Simulation summary

Task: estimate the HISS result for the (100) surface of CaMnSb2 [P4/nmm] (4.3 Å film) (remark: not the ground state).
Answer: net magnetization 1.2 Bohr magnetons per atom

Task: estimate the PBEsol+SOC result for substitutional gallium on the carbon site (GaC) in cubic CuBC₄N₄ [#215] (1/16 substitution).
Answer: cell spin magnetic moment 0.998 μB, maximum atom-resolved spin moment 0.365 μB and largest single-atom μ_orb (magnitude) 0.036 μB

Q: What does SOGGA give for rhombohedral Ti₂Ni₃Cu₃ [#155] (remark: doubtful: it includes the strain energy of another functional's geometry)?
A: The formation energy is -0.3 eV per atom.

Q: What does r2SCAN give for a neutral cobalt vacancy defect (VCo) (site 2 of 3) in orthorhombic IrCo₅Al₂ [#38] (32-atom supercell) (remark: doubtful: a reported test of magnetic order or of stability may not show what is said of it)?
A: The average nearest-neighbor outward relaxation at the defect site is -0.039 angstrom and the largest atomic shift in the host crystal is 0.567 angstrom.

Q: What does BLYP give for substitutional lead on the bismuth site (PbBi) in C15 RbBi₂ (1/16 substitution) (remark: doubtful: the k-mesh, or the interpolation on it, may be too coarse)?
A: The DOS within ~0.4 eV of E_F is 0.330 states/eV per atom.

Task: estimate the HSE06 result for trigonal Hf₃AlCN [#164].
Answer: DOS within ~0.4 eV of E_F 0.282 states/eV per atom

Task: estimate the r2SCAN result for the (0001) rhombohedral Nb₄W₃ surface [#166] (19.4 Å thin film).
Answer: work function 4.1 eV

Task: estimate the mBEEF result for neutral nickel on the platinum site (NiPt) (next to 1 Ge, 4 Ni, 4 Pt and 4 Si) in tetragonal Pt₂Ni₂GeSi [#99] (24-atom supercell).
Answer: DOS within ~0.4 eV of E_F 0.225 states/eV per atom

Task: estimate the PBEsol result for the (112̄0) rhombohedral Ba₂CaBiO₆ surface [#148] (12.3 Å thin film).
Answer: work function 6.0 eV

Task: estimate the SG4 result for the (101) tetragonal Sc₅PtAu₄ surface [#123] (13.2 Å thin film).
Answer: work function 3.5 eV

Q: What does PBEsol give for the (11-20) surface of Cs2PdTeO6 [P-3m1] (12.8 Å film)?
A: The calculated electronic band gap is 1.7 eV.

Task: estimate the MVS result for neutral germanium on the silicon site (GeSi) in tetragonal La₂Ni₂GeSi [#99] (24-atom supercell).
Answer: DOS within ~0.4 eV of E_F 0.775 states/eV per atom